Q: What does PBEsol+D3 give for cubic Li$_8$SeS$_3$ (space group Pm-3m) (remark: doubtful: it includes the strain energy of another functional's geometry)?
A: The formation energy referenced to the Fm-3m phases of Li$_2$S and Li$_2$Se is 5.248 meV per atom.